crystal & space group & case & functional & remark & ΔE$_{f}$ [eV] \\
\hline
Ba$_{2}$CaRuO$_{6}$ & I4/m, tetragonal & neutral O-site vacancy (site 1 of 2), 30 atoms per supercell, pure elements as reference & MACE-MPA-0 (machine-learned potential) & not the ground state & 2.3 \\
Mo$_{2}$CrIr$_{5}$ & Amm2, orthorhombic & neutral Mo-site vacancy (next to 2 Cr, 8 Ir and 2 Mo), 32 atoms per supercell, pure elements as reference & PBEsol & - & 3.1 \\